AuAl5Te8 in P-42m by r²SCAN+rVV10 -> vibrational free energy (50 K) 29 meV/atom, vibrational free energy (100 K) 22 meV/atom, vibrational free energy (200 K) -2 meV/atom, vibrational free energy (298 K) -38 meV/atom, vibrational free energy (600 K) -188 meV/atom, vibrational free energy (1000 K) -447 meV/atom